Calculated properties

Fr₂CuAgTiS₄ (C222)
functional: DFT (PBEsol)
formation energy: -1.05 eV/atom

La₂InSi₂ (Immm)
functional: HSE06 hybrid DFT
remark: doubtful: it includes the strain energy of another functional's geometry
formation energy: -0.73 eV/atom